First-principles data

- Mg₂Cd₂Hg₂TeS₅ in C2, no. 5: PBEsol (remark: without LO-TO splitting) highest phonon wavenumber at q = 0 (without LO–TO splitting) 335 cm⁻¹
- Ru₇Ir in Cmm2, no. 35: r2SCAN density 13.76 g/cm3, average nearest-neighbour interatomic distance 2.644 Å, cell length a 5.418 Å, unit-cell parameter b 8.549 Å, unit-cell parameter c 4.688 Å, average distance from the Ir site to its 12 nearest neighbors 2.680 Å
- La₂Pb₂SO₃Cl₂ in Pm, no. 6: r2SCAN (remark: doubtful: the cell and its end members may not have kept one structure) energy of mixing ΔE_mix (reference states: LaPbO₂Cl and LaPbS₂Cl, both in space group P21/m) 87.53 meV atom⁻¹
- BeHg₂TeSe₂ in Cmc2₁, no. 36: optPBE-vdW heat of formation -0.26 eV per atom
- Ru₃Pt₂Ni in P4/mmm, no. 123, ε_biax = +0.75% in the (100) plane: WC density of electronic states g(E) within roughly 0.2 eV on either side of the Fermi level 1.341 states/eV per atom
- La₅ScIn₂N₂ in I4/mmm, no. 139: HISS density of electronic states g(E) within roughly 0.2 eV on either side of the Fermi level 0.400 states/eV per atom
- NbIr3 in Pm-3m: PET-OMAD-S (machine-learned potential) lowest zone-center optical phonon frequency (negative if imaginary) 136.5 cm⁻¹
- CdCuSi in F-43m: PBEsol density of electronic states g(E) within roughly 0.2 eV on either side of the Fermi level 0.327 states/eV per atom, mean magnitude of the group velocity on the Fermi surface 10.32 10⁵ m/s, shear modulus (VRH average) 25.14 GPa, E_VRH 69.03 GPa, c11 121.5 GPa, c12 75.13 GPa
- RbBrF2 in P63/mmc, -1% biaxial strain in the (0001) plane: LDA (remark: without LO-TO splitting) highest phonon wavenumber at q = 0 (without LO–TO splitting) 528 cm⁻¹
- LuCoPO in P4/nmm, no. 129, +1.5% biaxial strain in (001), no Poisson relaxation: PBEsol density of electronic states g(E) within roughly 0.2 eV on either side of the Fermi level 0.301 states/eV per atom, spin polarisation near the Fermi level 16.57 %, maximum local spin moment 0.466 μ_B, E_strained − E_unstrained 6.113 meV atom⁻¹, direction-averaged in-plane stress σ_ip (positive for tension) 4.742 GPa
- CdZn₂STe₂ in I-4m2, no. 119, -1.5% [001] uniaxial strain: HSE06 calculated band gap 1.76 eV
- InCu₂SiS₄ in I-42m, no. 121: PBEsol density of electronic states g(E) within roughly 0.2 eV on either side of the Fermi level 0.241 states/eV per atom